Formula  Space group  System  observed  Functional  Heat of formation [eV per atom]
HeLi4Mg2Zr4As2P6  P1, #1  treated as non-magnetic  -  r2SCAN meta-GGA  -0.86
Ba2ThZrO6  P21/c  -  -  r2SCAN meta-GGA  -3.60
Na12Mg2In8Ge2Se5S19  Pm, #6  -  -  r2SCAN meta-GGA  -1.06
Be8Se3S5  P3m1, #156  -  -  HSE06 hybrid DFT  -1.08
Rb2MgS3  P-1, #2  treated as non-magnetic  -  r²SCAN+rVV10  -1.28
zinc-blende MnSe  F-43m  -  MnSe (Fm-3m): formation enthalpy -172 kJ/mol  HSE06 hybrid DFT  -1.07
Re2Se3S  P-1, #2  -  -  r2SCAN meta-GGA  -0.50
PbMg2O4  Fd-3m, #227  -  -  r2SCAN meta-GGA  -2.13
MgGa4GeP6  C222, #21  -  -  r2SCAN meta-GGA  -0.46
HoPt  Pnma  -  formation enthalpy -243.5 kJ/mol (298 K, high temperature calorimetry)  r2SCAN meta-GGA  -1.43
SrCd2As2  P-3m1  -  -  r²SCAN+rVV10  -0.78
CdZn2Be2S5  P2_1, #4  -  -  r²SCAN+rVV10  -1.02
Y4SiN4  Cmcm, #63  -  -  r2SCAN meta-GGA  -1.64
Pt3AsSe5  P31m  -  -  r2SCAN meta-GGA  -0.42
Tb2Co7B3  P6/mmm, #191  -  -  r2SCAN meta-GGA  -0.33
Bi8Ge3O18  P1, #1  -  -  r2SCAN meta-GGA  -1.48